DFT results

single H atom adsorbed on the bcc Mo(111) surface in each periodic cell, cell cross-section parallel to the surface: 155 Å² | DFT (r2SCAN) | mean Mo-H bond length at the interface with the substrate, added-atom bonds only: 1.91 Å